Simulation summary

Within rev-vdW-DF2, the surface reaction Si2Cl6(ads) → 2 SiCl3(ads) on Co/Si-terminated CoSi(100) with 2.6 CH2CHCH2 per nm² coadsorbed (1.17 nm² cell) is found to have a r‡(Si–Si), breaking bond of 3.81 angstrom, a ν_imag of the transition state (magnitude, slab frozen) of 71 cm^-1, a Q_ads^TS (Bader, net) of -0.87 e and a zero-point energy correction to the forward activation energy of -0.04 eV.